R-3c TeO3(01-12) on R-3m NaHF2(01-12) by r²SCAN+rVV10 => interfacial work of separation 1.42 J/m2, closest atomic contact across the interface 1.24 angstrom, interface dipole 1.89 eV
Fm-3m PbS(100) on I4/mmm Ca4As2O(001) by r²SCAN+rVV10 => interfacial work of separation 0.67 J/m2, closest atomic contact across the interface 2.78 angstrom, interface dipole 0.66 eV
orthorhombic AuSn$_{4}$ (010) grown on layered antiperovskite Na$_{4}$OI$_{2}$ (001) by r²SCAN+rVV10 (remark: this method failed a lab check: work of separation) => interfacial work of separation 0.29 J/m2
tetragonal BiOCl (001) grown on single-layer MoS$_{2}$ by r²SCAN+rVV10 (remark: an idealized interface; this method failed its lab check) => clamped-ion interfacial 1/C 9.7 m²/F, EOT adder in the frozen-ion approximation 3.4 angstrom
Tl (0001)/TiO2-terminated SrTiO$_{3}$ (001) stack by r²SCAN+rVV10 (remark: this method failed a lab check: a work of adhesion's change between two substrates) => interfacial work of separation 0.68 J/m2, W$_{ad}$ (capped at 2γ_metal) 0.68 J/m2, equilibrium wetting angle θ$_{eq}$ 64 deg
tetragonal CdSnAs$_{2}$ (110)/cubic InP (110) heterostructure by HSE06 hybrid DFT (remark: not checked against measurements) => VBO (CdSnAs$_{2}$ − InP) 0.49 eV, CBO (CdSnAs$_{2}$ − InP) -0.71 eV
P-4m2 CdZnTe2(001) [zincblende (100)] on I-42d CdSnAs2(100), fit 3 by r²SCAN+rVV10 with HSE06 band edges (remark: not checked against measurements) => VBO (CdZnTe$_{2}$ − CdSnAs$_{2}$) 0.01 eV, CBO (CdZnTe$_{2}$ − CdSnAs$_{2}$) 1.35 eV
cubic Rb$_{2}$O (110)/tetragonal PdS (110) heterostructure by r²SCAN+rVV10 with HSE06 band edges => VBO (Rb$_{2}$O − PdS) 0.43 eV, CBO (Rb$_{2}$O − PdS) 2.30 eV
hexagonal Mn$_{5}$Ge$_{3}$ (10$\bar{1}$0) contact on X$_{1}$-La$_{2}$SiO$_{5}$ (10$\bar{1}$) by r²SCAN+rVV10 with HSE06 band edges (remark: this method failed a lab check: a barrier's change between two metals on one substrate) => Schottky barrier height for electrons 2.47 eV, Schottky barrier height for holes 3.77 eV
crystalline HfTi on amorphous HfO2 with 7 O/nm² between them by r²SCAN with HSE06 band edges (remark: a learned potential made the glass; doubtful) => Schottky barrier height for holes 4.429 eV
orthorhombic CuTe (001) grown on cubic HfO$_{2}$ (111) by r²SCAN+rVV10 => closest atomic contact across the interface 3.30 angstrom, interface dipole -0.20 eV
tetragonal TaO$_{2}$ (100) grown on monoclinic InTaO$_{4}$ (010) by r²SCAN+rVV10 (remark: this method failed a lab check: work of separation) => interfacial work of separation 1.28 J/m2
Sn (100)/polar orthorhombic hafnia-type ZrO$_{2}$ (110) stack by r²SCAN+rVV10 with HSE06 band edges => Schottky barrier height for electrons 1.78 eV
Pt$_{3}$Sn (111)/tetragonal zirconia-type HfO$_{2}$ (101) stack by r²SCAN+rVV10 (remark: this method failed a lab check: a work of adhesion's change between two substrates) => interfacial work of separation 0.93 J/m2, W$_{ad}$ (capped at 2γ_metal) 0.93 J/m2, equilibrium wetting angle θ$_{eq}$ 117 deg
PtSi on AlAs (110) by r²SCAN with HSE06 band edges (remark: this method failed a lab check: a barrier's change between two contacts on one III–V crystal; this method failed a lab check: a barrier's change between two nitrides or other such compounds on Si or Ge) => Schottky barrier height for electrons 1.04 eV, Schottky barrier height for holes 0.96 eV
amorphous Al$_{2}$O$_{3}$/Mo$_{3}$Pb interface by r²SCAN with HSE06 band edges (remark: a learned potential made the glass; doubtful) => Schottky barrier height for holes 4.282 eV
Mo$_{2}$B on diamond (100) by r2SCAN meta-GGA => interfacial energy γ 3.79 J/m2
trigonal SrZn$_{2}$As$_{2}$ (0001) grown on hexagonal CdS (0001)A by r²SCAN+rVV10 => interfacial work of separation 0.92 J/m2, closest atomic contact across the interface 2.54 angstrom, interface dipole 0.32 eV
Pt (001)/baddeleyite-type ZrO$_{2}$ (001) stack by r²SCAN+rVV10 (remark: this method failed a lab check: a work of adhesion's change between two substrates) => interfacial work of separation 1.50 J/m2, W$_{ad}$ (capped at 2γ_metal) 1.50 J/m2, equilibrium wetting angle θ$_{eq}$ 114 deg
arsenene on In2Se3-oct by r²SCAN+rVV10 => E$_{bind}$ 12.87 meV/Å², interlayer distance 3.495 angstrom, interface dipole -0.219 eV
CuAl on AlN (000$\bar{1}$) by r2SCAN meta-GGA => interfacial energy γ 1.96 J/m2
amorphous ZrO$_{2}$/Co$_{3}$Ru interface by r2SCAN meta-GGA (remark: a learned potential made the glass; this method failed a lab check: effective work function on HfO₂) => EWF 4.505 eV
B2 TiTc (100) grown on cubic LaTe (100) by r²SCAN+rVV10 => interfacial work of separation 2.46 J/m2, closest atomic contact across the interface 2.37 angstrom, interfacial contact potential 1.46 eV
pyrochlore La$_{2}$Zr$_{2}$O$_{7}$ (110) grown on cubic RuAl (110) by r²SCAN+rVV10 (remark: this method missed its lab check) => cross-plane DC dielectric constant of the film 28.1